gas-phase dissociative electron attachment e⁻ + As(NEt2)2(OH) → As(NEt2)2⁻ + OH by r2SCAN-D4//ωB97X-D3(BJ) (remark: not checked against measurements) => thermochemical threshold energy at 0 K 2.67 eV
clean TiN(100) surface, surface N atom (bonded to 5 Ti, and to B of the adsorbate; 0.1 Å above the adsorbate-free surface's top heavy atom) beside intact adsorbed BMe3, surface coverage 0.86 nm⁻² by r2SCAN ΔSCF on r2SCAN+rVV10 geometries (remark: its lab check passed, but had no case like this) => core-level N 1s binding energy (from the Fermi level, calibrated to one measured line) 397.19 eV, core-level N 1s binding-energy shift (relative to the substrate's own line) -0.03 eV, initial-state part of the N 1s shift (relative to the substrate's own line) -0.13 eV, final-state (screening) part of the N 1s shift (relative to the substrate's own line) 0.10 eV
fluorite CaF2, H_{i}-Na_{Ca} complex, ground-state configuration in each charge state by DFT (r2SCAN) (remark: the supercell may bias an open shell's anisotropy; not checked against measurements) => lowest principal value of the elastic dipole (positive if it expands the crystal) (charge +1, Fermi level at the valence band top) -2.4 eV, middle principal value of the elastic dipole (positive if it expands the crystal) (charge +1, Fermi level at the valence band top) 4.5 eV, highest principal value of the elastic dipole (positive if it expands the crystal) (charge +1, Fermi level at the valence band top) 8.3 eV
amorphous gallium-zinc oxide (1:2 Ga:Zn), Zn atom (bonded to 4 O; 3.21 Å from the defect) at an O vacancy holding one H (charge -1; as H on metal; the missing O was bonded to 4 Zn; nearest metals Zn at 1.8 Å, Zn at 1.8 Å, Zn at 2.0 Å, Zn at 2.2 Å and Ga at 3.1 Å) by HSE06 on r2SCAN geometries (remark: such values missed their lab check; a learned potential made the glass; it may ionize in a larger cell; metals trap two of the electrons, and in HSE06 such forms are almost never as stable as charge +1) => quadrupole coupling C_Q of ⁶⁷Zn 30.5 MHz
β-Si3N4(0001) with 6.0 NH2 and 6.0 NH per nm², etch step (*N)2(*NH)Si(NH2) + HCl(g) → (*N)2(*NH)SiCl + NH3(g) (HCl replacing NH2), 1.50 nm² cell by r2SCAN+rVV10 (remark: this method missed its lab check on barriers; a higher saddle may lie on the way; the saddle covers only a later part of the step) => activation barrier (from the adsorbed state) 1.85 eV, transition-state energy (relative to the separated reactants) 0.77 eV, overall barrier (largest rise from any state to a later one, desorption included) 1.85 eV
amorphous InGaZnO4 with 6.9 OH/nm², band of the In-O stretch of OH bonded to Ga and In (mixed with the Ga-O stretch of OH bonded to Ga and In; one mode per cell) at the reacting site after the step O-H* + AlMe3 → O-AlMe2* + CH4, supercell cross-section 1.2 nm² by r2SCAN+rVV10 (remark: such values missed their lab check in r2SCAN+rVV10; one small patch, and a learned potential made the glass; the product may have lower forms; less sure, as it couples to atoms that were held) => harmonic wavenumber 464 cm-1, harmonic wavenumber with D in place of H 416 cm-1
alpha-Al2O3, Si_{Al}, total spin moment of 0 μB in the -1 charge state and 1 μB in the -2 charge state by DD-r2SCAN (remark: it has rearranged away from the named sites) => mass-weighted displacement ΔQ between the charge states (-1/-2) 3.60 amu^½ Å, largest displacement of an atom between the charge states (-1/-2) 0.41 Å
amorphous gallium-zinc oxide (5:1 Ga:Zn), O atom (bonded to 3 Ga; 2.77 Å from the defect) at an O vacancy (charge +2; the missing O was bonded to 3 Ga; nearest metals Ga at 2.2 Å, Ga at 2.4 Å, Ga at 2.5 Å, Ga at 2.5 Å and Ga at 2.8 Å) by DFT (r2SCAN) (remark: such values missed their lab check; a learned potential made the glass; includes a lasting rearrangement of the glass) => quadrupole coupling C_Q of ¹⁷O 5.61 MHz, field-gradient asymmetry η 0.14
the reactant complex of the gas-phase abstraction Ru(cod)(CO)3 + NH2 → Ru(cyclo[CH2CH2CHCHCH2CHCHCH])(CO)3 + NH3, doublet; cod: 1,5-cyclooctadiene by ωB97X-D3(BJ) => entropy at 298 K and 1 bar relative to the separated reactants -105.4 J/(mol K), total Hirshfeld charge on the first reactant's atoms -0.02 e, net spin population on the first reactant's atoms 0.01
hydroxylated h-La2O3(0001) with 10.0 OH nm⁻², N atom (in C6H18N3Zr; bonded to 2 C and Zr; accepting an H bond from O; one of 3 alike) of the adsorbed product of the step O-H* + Zr(NMe2)4 → O-Zr(NMe2)3* + HNMe2, surface coverage 0.83 nm⁻² by r2SCAN+rVV10 (remark: one of several forms of this termination; the surface is metastable, as it has a lower form; the product may have lower forms) => bond length N-C 1.45 Å, bond length N-Zr 2.20 Å, hydrogen-bond length from H to its acceptor (accepted from O) 2.02 Å, height above the adsorbate-free surface's top heavy atom 1.8 Å
barium and tungsten co-doped o-HfO2 (Pbcn), dopant contents 3.12% Ba and 3.12% W of cation sites, fully relaxed Hf30BaWO64 supercell, one special quasi-random structure by DFT (PBEsol) (remark: not checked against measurements) => shortest edge of the pseudocubic cell 4.924 Å, middle edge of the pseudocubic cell 5.210 Å, longest edge of the pseudocubic cell 5.715 Å
diamond cubic Si, Cl_{i}-Se_{Si} complex, ground-state configuration in each charge state by hybrid DFT (HSE06) => lowest principal value of the elastic dipole (positive if it expands the crystal) (charge +1, Fermi level at the valence band top) 4.0 eV, middle principal value of the elastic dipole (positive if it expands the crystal) (charge +1, Fermi level at the valence band top) 6.0 eV, highest principal value of the elastic dipole (positive if it expands the crystal) (charge +1, Fermi level at the valence band top) 32.1 eV
reactant-side complex (gas-phase protolysis, MoO(NH2)3Cl + NH3 → MoO(NH2)4 + HCl), S = 0 by ωB97X-D3(BJ) => Mo-Cl distance (bond that the reaction breaks) 2.55 Å, Mo-Cl Mayer bond order (bond that the reaction breaks) 0.75, H-N distance (bond that the reaction breaks) 1.02 Å, H-N Mayer bond order (bond that the reaction breaks) 0.95, Mo-N distance (bond that the reaction forms) 2.35 Å, Mo-N Mayer bond order (bond that the reaction forms) 0.39
slab model of the tetragonal HfO2 (001) surface (P42/nmc, free-standing, 6 cation layers), 1 oxygen per 25 Å² of each face exchanged for 2 chlorine apiece, indices for lattice parameters 3.6, 3.6 and 5.2 Å by LDA on r2SCAN+rVV10 geometries (remark: not checked against measurements; it may have no barrier to the lower form; only metastable) => surface energy (mean of both faces, relative to the crystal and free HCl and H2O at 0 K) 1.3 J/m², energy relative to the bulk monoclinic (P21/c) phase and free HCl and H2O at 0 K 445.7 meV per cation, magnitude of the difference between its faces' vacuum levels 0.00 eV
bare Pt(111), ordered monolayer of the carboxylic acid C19H38O2 (R-COOH → RCOO* + ½ H2, R = octadecyl), 5 molecules per nm², 1 per cell by r2SCAN+rVV10 on rev-vdW-DF2 geometries (remark: this kind of calculation missed its lab check; such changes were mostly too negative) => change in work function on coating -2.18 eV
amorphous indium-zinc oxide (1:1 In:Zn), Zn atom (bonded to 3 O and 1 H; to 4 O without the defect; 1.71 Å from the defect) at interstitial H (charge -1; as H on metal; nearest metals Zn at 1.7 Å, Zn at 1.7 Å, Zn at 2.1 Å, In at 3.4 Å and Zn at 3.5 Å) by HSE06 on r2SCAN geometries (remark: such values missed their lab check; a learned potential made the glass; usually not the lowest form at this charge; includes a lasting rearrangement of the glass) => quadrupole coupling C_Q of ⁶⁷Zn -25.2 MHz
transition state of the gas-phase oxidative addition Ir(acac)(CO)2 + H2S → IrH(acac)(SH)(CO)2, singlet path; acac: acetylacetonate by ωB97X-D3(BJ) => S-H distance (breaking bond) 1.59 Å, S-H Mayer bond order (breaking bond) 0.55, Ir-S distance (forming bond) 2.50 Å, Ir-S Mayer bond order (forming bond) 0.56, Ir-H distance (forming bond) 1.73 Å, Ir-H Mayer bond order (forming bond) 0.43
first intermediate for Ge-Si bond breaking with aqueous OH⁻ as the etching species (SiGe represented by the Ge(SiH3)(OH)2-SiH3 cluster), 4 further explicit waters, etchant at 1 mol/L, associative path; at this point: adduct by ωB97M-V/SMD//B3LYP-D4 => Ge-Si Wiberg bond order (bond to the leaving group) 0.93, intrinsic atomic orbital charge on the central Ge 0.87 e, intrinsic atomic orbital charge on the leaving Si 0.39 e
the reaction SiHOC(CH3)(CHC(CH3)(O))* → SiOC(CH3)(CHC(CH3)(O))* + H* on Sc/Si-terminated ScSi(010) (axes c < a < b) by optB88-vdW//rev-vdW-DF2 (remark: the same calculation in rev-vdW-DF2 missed its lab check; the barrier may be too low, as DFT didn't follow the whole path) => activation barrier from the adsorbed reactant 0.82 eV
amorphous In-Ga oxide (In:Ga = 1:1), O atom (of those within 4 Å) whose 1s level changes most at an O vacancy (charge 0) by r2SCAN with half a core hole (remark: such values missed their lab check; a learned potential made the glass; some sites may ionize in a larger cell; some sites aren't minima in HSE06; some sites include a lasting rearrangement of the glass) => onset of the O K-edge absorption (where the cross-section reaches 0.25 Mb, with 1 eV broadening, calibrated to ZnO's measured peak, mean over 32 sites) 531.59 eV, onset of the O K-edge absorption (where the cross-section reaches 0.25 Mb, with 1 eV broadening, calibrated to ZnO's measured peak, lowest of 32 sites) 530.53 eV, onset of the O K-edge absorption (where the cross-section reaches 0.25 Mb, with 1 eV broadening, calibrated to ZnO's measured peak, highest of 32 sites) 533.45 eV, scatter (1σ) of the onset of the O K-edge absorption (over 32 sites) 0.70 eV, onset of the O K-edge absorption (where the cross-section reaches 0.25 Mb, with 1 eV broadening, calibrated to ZnO's measured peak, mean over the 5 sites where it's bonded to 3 Ga) 532.80 eV, onset of the O K-edge absorption (where the cross-section reaches 0.25 Mb, with 1 eV broadening, calibrated to ZnO's measured peak, mean over the 11 sites where it's bonded to 2 In and 1 Ga) 531.16 eV
reaction Ti(CH3)2Cp2* → Ti(CH3)Cp2* + CH3* on Si-terminated C54-TiSi2(111) precovered with 5.5 I per nm², cell cross-section 1.82 nm^2 by RPBE//rev-vdW-DF2 (remark: the surface itself rearranges; no saddle, and the path may rise further; the reactant is unbound in this method, so this means little) => energy of the proposed path's top above the adsorbed reactant 0.65 eV
Zr(NMe2)4 adsorbed on bare MgO(100), adsorbed without dissociation, 0.71/nm² by ωB97M-V//r2SCAN+rVV10 (remark: not checked against measurements) => adsorption energy (negative if bound) -2.06 eV
gas-phase protolysis Ni(tmeda)Cl2 + CH3CH(CH3)OH → Ni(CH3CH(CH3)O)(tmeda)Cl + HCl, tmeda: tetramethylethylenediamine by collision-limit rate theory on ωB97M-V//ωB97X-D3(BJ) (remark: this method missed its lab check on rates; no saddle was found, and the real rate may be far lower) => log10 of an upper bound on the reaction probability per collision (100 °C, high-pressure limit) -15.3, log10 of an upper bound on the reaction probability per collision (200 °C, high-pressure limit) -12.6, log10 of an upper bound on the reaction probability per collision (300 °C, high-pressure limit) -10.8, log10 of an upper bound on the reaction probability per collision (400 °C, high-pressure limit) -9.5
pre-reactive complex for the oxidative addition reaction MoCl4 + SiHCl3 → MoH(SiCl3)Cl4 in the gas phase, triplet state by PBE0-D3(BJ)//ωB97X-D3(BJ) (remark: not checked against measurements) => enthalpy at 298 K relative to the separated reactants -12.2 kJ/mol
amorphous In-Ga-Zn oxide (In:Ga:Zn = 1:3:6), Zn atom (bonded to 4 O; 3.87 Å from the defect) at an O vacancy (charge +2; the missing O was bonded to 1 Ga and 3 Zn; nearest metals Zn at 2.3 Å, Zn at 2.5 Å, Zn at 2.6 Å, Ga at 2.8 Å and Zn at 3.2 Å) by LAK on r2SCAN geometries (remark: such values missed their lab check; a learned potential made the glass; includes a lasting rearrangement of the glass) => quadrupole coupling C_Q of ⁶⁷Zn -19.0 MHz
monoclinic ZrO2 in P21/c, Ga on Zr's site next to Ga on Zr's site, charge -1, spin 1/2, about C1 symmetry, nucleus: O with 1 Ga at 1.98 Å and 1 Zr at 2.20 Å, with the most spin by hybrid DFT (HSE06) (remark: this charge is never the stable one) => isotropic ¹⁷O hyperfine coupling a -50.1 MHz, axial ¹⁷O hyperfine coupling b (A∥ = a + 2b) -122 MHz, quadrupole coupling eQVzz/h of ¹⁷O -13.8 MHz, field-gradient asymmetry η 0.54, net spin on the atom (in its Voronoi cell) 0.816 electrons, net s spin on the atom (in its PAW sphere) 0.012 electrons
wurtzite GaN in P63mc, #186, Mn_{Ga}-As_{N} complex, charge 0, spin 2, about C3v symmetry, nucleus: Mn with 3 N at 1.99 to 2.00 Å and 1 As at 2.31 Å, part of the defect and with the most spin by hybrid DFT (HSE06) (remark: transition-metal guests' couplings missed their lab check; the orbital term is left out, and may be large) => isotropic ⁵⁵Mn hyperfine coupling a -86.8 MHz, axial ⁵⁵Mn hyperfine coupling b (A∥ = a + 2b) -25.2 MHz
wurtzite BeO in P63mc, Gd on Be's site by r2SCAN with HSE06 band edges (remark: the host's gap may be too narrow; this method missed its lab check; 4f levels left out) => transition level above valence band (0/-1) 8.38 eV, transition level below conduction band (0/-1) 1.18 eV, transition level above valence band (-1/-2) 8.63 eV, transition level below conduction band (-1/-2) 0.93 eV
hydrogen-passivated Si0.5Ge0.5(100)-2×1 surface with a single H bonded to every dimer atom, etch step (*Ge)2(*SiH)Ge• + IF5(g) → (*Ge)2(*SiH)GeF + IF4(g) (the dangling bond taking F from IF5), supercell cross-section 1.22 nm² by r2SCAN+rVV10 (remark: this method missed its lab check on barriers; a barrierless path may exist; one random arrangement of the alloy; other bonds change too; semilocal DFT tends to lower or remove radicals' barriers) => reverse barrier (from the adsorbed products) 2.26 eV, overall barrier (largest rise from any state to a later one, desorption included) 1.64 eV
one adsorbed bismuth atom at a step with a triangular microfacet (B type) on the (0001) surface of ruthenium by transition-state theory on PBEsol (remark: the same calculation in r2SCAN+rVV10 missed its lab check on barriers) => rate per path of hopping along the step's foot (25 °C) 12000 s⁻¹, rate per path of hopping along the step's foot (100 °C) 490000 s⁻¹, rate per path of hopping along the step's foot (250 °C) 3.3e+07 s⁻¹, rate per path of hopping along the step's foot (400 °C) 3.4e+08 s⁻¹
bixbyite In2O3, N_{O}-Ga_{In} complex, Q = +3, S = 1, In site, CN 6, avg. d(In–O) = 2.19 Å, ~C1 by r2SCAN on HSE06 geometries (remark: the ground state is unsure) => net spin on all the Ga atoms 0.04 electrons, net spin on all the In atoms 0.04 electrons, net spin on all the N atoms 1.14 electrons, net spin on all the O atoms 0.79 electrons
trigonal tantalum carbide (Ta2C) in P-3m1, #164, bound B–vacancy pair, with the vacancy on the C site,, boron with 6 Ta in its first coordination shell by DFT (r2SCAN) => Bader charge of B -1.69 e, Bader volume of B 11.2 Å³